Within SCAN+rVV10, Fe3Al in Fm-3m (-1% biaxial strain in the (111) plane) is found to have an electronic DOS in a window of about ±0.2 eV centered on the Fermi energy of 0.964 states/eV per atom, a ⟨v$_{F}$⟩ of 2.883 10⁵ m/s, a near-E$_{F}$ spin polarization of -62.88 % and a maximum site-projected spin moment of 2.512 μB. In experiments on unstrained Fe3Al (ordered bcc, Fm-3m), the ordered moment is 2.14 μB (for Fe, Fe site with eight Fe neighbours). Within GGA-PBEsol, Ba1 Mn1 P1 in P4/nmm, #129 is found to have an electronic DOS in a window of about ±0.2 eV centered on the Fermi energy of 0.671 states/eV per atom, a near-E$_{F}$ spin polarization of -25.26 %, a maximum site-projected spin moment of 1.554 μB, a magnetocrystalline anisotropy energy E$_{MCA}$ (positive favors an easy axis) of 0.111 meV/atom, a magnetocrystalline anisotropy energy density (positive for an easy axis) of 0.736 MJ/m³ and an orbital part of the moment on the most strongly magnetic element of 0.024 μB. Within GGA-PBEsol, CoPt2Al2 in Imm2 is found to have an electronic DOS in a window of about ±0.2 eV centered on the Fermi energy of 0.651 states/eV per atom. Within GGA-PBEsol, Cu2 Mn2 N1 in P4/mmm, #123 is found to have an electronic DOS in a window of about ±0.2 eV centered on the Fermi energy of 0.684 states/eV per atom, a near-E$_{F}$ spin polarization of -14.63 %, a maximum site-projected spin moment of 3.613 μB, a magnetocrystalline anisotropy energy E$_{MCA}$ (positive favors an easy axis) of 0.065 meV/atom, a magnetocrystalline anisotropy energy density (positive for an easy axis) of 0.939 MJ/m³ and an orbital part of the moment on the most strongly magnetic element of 0.014 μB. Within HSE, Cu2 Sn1 Zr1 in P6$_{3}$/mmc, #194 (-3.6% biaxial strain in the (0001) plane) is found to have an electronic DOS in a window of about ±0.2 eV centered on the Fermi energy of 0.088 states/eV per atom. rhombohedral LaCuO$_{3}$ (+1% biaxial strain in the (0001) plane, other dimensions held) was studied in v2-sregTM, where its electronic DOS in a window of about ±0.2 eV centered on the Fermi energy equals 0.272 states/eV per atom. Zr2CoSi2 in C2/m (-0.75% uniaxial strain along [001]) was studied in r²SCAN, where its electronic DOS in a window of about ±0.2 eV centered on the Fermi energy equals 0.667 states/eV per atom, its elastic strain energy equals 0.735 meV/atom and its uniaxial stress (+ tensile, − compressive) equals -1.943 GPa. Within r2SCAN+SOC, Cu1 Se1 Te1 V6 in P$\bar{6}$, #174 (on the lattice of Ti6CuTeSe) is found to have an electronic DOS in a window of about ±0.2 eV centered on the Fermi energy of 0.967 states/eV per atom. Hf1 Pd3 Si5 in Imm2, #44 was studied in r²SCAN, where its electronic DOS in a window of about ±0.2 eV centered on the Fermi energy equals 0.310 states/eV per atom. Within r²SCAN, Zr3Ru2Pt in P4/mmm (+2% biaxial strain in the (001) plane) is found to have an electronic DOS in a window of about ±0.2 eV centered on the Fermi energy of 0.742 states/eV per atom, an elastic strain energy of 8.187 meV/atom and an average in-plane normal stress (+ tensile, − compressive) of 3.373 GPa. Al3 Ba2 In5 in P$\bar{4}$m2, #115 (+1.5% biaxial strain in the (001) plane, other dimensions held) was studied in GGA-PBEsol (remark: doubtful), where its electronic DOS in a window of about ±0.2 eV centered on the Fermi energy equals 0.326 states/eV per atom. AlB2-type BaGa$_{2}$ in P6/mmm, #191 was studied in PBEsol+SOC, where its electronic DOS in a window of about ±0.2 eV centered on the Fermi energy equals 0.678 states/eV per atom.